First-principles data

When Ru$_{2}$PtPdNi$_{4}$ (space group Pmm2) is calculated with r2SCAN meta-GGA, the distance from nickel to the furthest atom in its first coordination sphere is 2.698 angstrom.

We ran r2SCAN meta-GGA on Pt$_{3}$Ni$_{2}$CuAl$_{6}$ (space group Cmmm) (-0.75% isotropic strain within the (001) plane) and found that its distance from nickel to the furthest atom in its first coordination sphere is 3.217 angstrom and its out-of-plane strain ε$_{⊥}$ for the (001) orientation is 1.331 %.

We ran r2SCAN meta-GGA on Ti$_{2}$Ni$_{2}$SiGe (space group P2$_{1}$/m) (12 GPa) and found that its distance from nickel to the furthest atom in its first coordination sphere is 2.918 angstrom and its ΔV/V$_{0}$ is -5.758 %.

We ran GGA-PBEsol on Co$_{10}$NiPtAl$_{4}$ (space group Imm2) (uniaxially strained by -4.5% along [100]) and found that its distance from nickel to the furthest atom in its first coordination sphere is 2.575 angstrom and its mean strain normal to the load axis is 1.573 %.

We ran r2SCAN meta-GGA on HfTiPt$_{3}$Ni$_{3}$ (space group Fmmm) (3 GPa) and found that its distance from nickel to the furthest atom in its first coordination sphere is 2.751 angstrom and its ΔV/V$_{0}$ is -1.260 %.

When Ni3Cu2Zn3 (space group Immm) (-1.5% biaxial strain in the (001) plane) is calculated with r2SCAN meta-GGA, the distance from nickel to the furthest atom in its first coordination sphere is 2.942 angstrom and the out-of-plane strain ε$_{⊥}$ for the (001) orientation is 0.957 %.

We ran GGA-PBEsol on Co4Ni3Cu (space group P2/m) (+2% uniaxial strain along [010]) and found that its distance from nickel to the furthest atom in its first coordination sphere is 2.496 angstrom and its mean strain normal to the load axis is -0.558 %.

We ran r2SCAN meta-GGA on HfNi3Si4 (space group Pm) (-3% biaxial strain in the (010) plane) and found that its distance from nickel to the furthest atom in its first coordination sphere is 2.486 angstrom and its out-of-plane strain ε$_{⊥}$ for the (010) orientation is 3.393 %.

When OsRhPtNi (space group Pmmm) (+2.4% biaxial strain in the (010) plane) is calculated with r2SCAN meta-GGA, the distance from nickel to the furthest atom in its first coordination sphere is 2.735 angstrom and the out-of-plane strain ε$_{⊥}$ for the (010) orientation is -2.284 %.

We ran r2SCAN meta-GGA on Ni3Cu7 (space group C2/m) (+3% biaxial strain in the (010) plane) and found that its distance from nickel to the furthest atom in its first coordination sphere is 2.597 angstrom and its out-of-plane strain ε$_{⊥}$ for the (010) orientation is -4.437 %.

When NiAg$_{5}$In$_{4}$ (space group C2/m) (+1.2% isotropic strain within the (001) plane) is calculated with r2SCAN meta-GGA, the distance from nickel to the furthest atom in its first coordination sphere is 2.758 angstrom and the out-of-plane strain ε$_{⊥}$ for the (001) orientation is -1.173 %.

We ran GGA-PBEsol on Mn$_{5}$FePt$_{2}$Ni$_{8}$ (space group P-1) and found that its distance from nickel to the furthest atom in its first coordination sphere is 2.655 angstrom.

When CoNiSi$_{2}$ (space group P2$_{1}$) (+1.2% isotropic strain within the (010) plane) is calculated with r2SCAN meta-GGA, the distance from nickel to the furthest atom in its first coordination sphere is 2.769 angstrom and the out-of-plane strain ε$_{⊥}$ for the (010) orientation is -1.023 %.

When NbNi3 (space group Pmmn) (-3% uniaxial strain along [100]) is calculated with r2SCAN meta-GGA, the distance from nickel to the furthest atom in its first coordination sphere is 2.737 angstrom and the mean strain normal to the load axis is 0.927 %.

We ran r2SCAN+rVV10 on C$_{5}$H$_{10}$N$_{2}$NiO$_{8}$ (space group P-1) (2 GPa) and found that its distance from nickel to the furthest atom in its first coordination sphere is 2.097 angstrom and its ΔV/V$_{0}$ is -6.752 %.

When Ni$_{5}$Cu$_{2}$Au$_{2}$ (space group Immm) is calculated with GGA-PBEsol, the distance from nickel to the furthest atom in its first coordination sphere is 2.682 angstrom.